[r²SCAN on r²SCAN+rVV10 geometries] amorphous Al2O3 with 7.2 F per nm², surface Al atom (bonded to F and 4 O, and to Cl of the adsorbate; 1.7 Å below the adsorbate-free surface's top heavy atom) beside intact adsorbed AlCl3, coverage 0.90 per nm² (remark: one small patch, and a learned potential made the glass; the surface is metastable, as it has a lower form; a bond of the surface opens): Bader charge on Al in the ground state = 2.52 e, Bader charge on core-ionised Al, counting the hole's positive charge = 2.91 e